## lacunar spinel GaS8V4 (space group F-43m, cubic)
r²SCAN results
enthalpy of formation: -1.14 eV per atom

## hexagonal AlCo2LaO5 (space group P63/mmc, hexagonal)
r²SCAN+U results
enthalpy of formation: -2.40 eV per atom

## Sb2Po2S (space group R-3m)
r²SCAN+rVV10 results
enthalpy of formation: -0.12 eV per atom

## orthorhombic CsRbSnZn (space group Ama2, orthorhombic)
r²SCAN results
enthalpy of formation: -0.24 eV per atom

## monoclinic Au2IrSe6W (space group P21/m, monoclinic)
r²SCAN+rVV10 results
enthalpy of formation: -0.24 eV per atom

## monoclinic B3N5Sc2 (space group P21, monoclinic)
r²SCAN results
enthalpy of formation: -1.65 eV per atom

## cubic B4Cs3Fe3O12 (space group P-43m, cubic)
r²SCAN+U results
enthalpy of formation: -2.21 eV per atom

## trigonal In5Se (space group P321, trigonal), without spin polarization
r²SCAN+rVV10 results
enthalpy of formation: -0.17 eV per atom

## triclinic BiO6Ti2 (space group P-1, triclinic)
r²SCAN+rVV10 results
enthalpy of formation: -2.62 eV per atom

## tetragonal Ge2Sb2SnTe2Zn3 (space group I-4m2, tetragonal)
r²SCAN+rVV10 results
enthalpy of formation: -0.20 eV per atom

## pyrochlore iron trifluoride
r²SCAN+U results
enthalpy of formation: -2.61 eV per atom
measured: FeF3 (trigonal, R-3c): formation enthalpy -1042 kJ/mol

## hexagonal OS4SnSr3 (space group P63/mmc, hexagonal)
r²SCAN results
enthalpy of formation: -1.77 eV per atom

## tetragonal CoKNiSe2 (space group I-4m2, tetragonal)
GGA-PBEsol results
enthalpy of formation: -0.52 eV per atom

## orthorhombic Cd2FeMgO8Sn2 (space group P2221, orthorhombic)
r²SCAN+U results
enthalpy of formation: -1.89 eV per atom

## orthorhombic CrGe3 (space group Pmma, orthorhombic), without spin polarization
r²SCAN results
enthalpy of formation: 0.19 eV per atom

## MoCuAsS (space group R3m)
r²SCAN+rVV10 results
enthalpy of formation: -0.35 eV per atom